Computed values

loss of one H atom from adsorbed (CH3)3CNH2 to the Ru(0001) surface, leaving CH3C(CH2)(CH3)NH2* and H*, at an oxygen precoverage of 9.8 atoms per nm², A = 1.02 nm²; r2SCAN+rVV10//rev-vdW-DF2 (remark: the same calculation in rev-vdW-DF2 missed its lab check on clean surfaces' barriers; any barrier to entering the layer is left out); Ea,app (from the gas-phase reactant) -1.16 eV
reaction Rh(EtCp)(chd)* → Rh(cyclo[C(CHCH3)CHCHCHCH])(chd)* + H* on Rh(111) precovered with 1.3 (EtCp) per nm², 1.57 nm² cell, chd: 1,3-cyclohexadiene; r2SCAN+rVV10//rev-vdW-DF2 (remark: the same calculation in rev-vdW-DF2 missed its lab check on clean surfaces' barriers; any barrier to entering the layer is left out; the slab's lower magnetic state isn't used); Ea,app (from the gas-phase reactant) -1.17 eV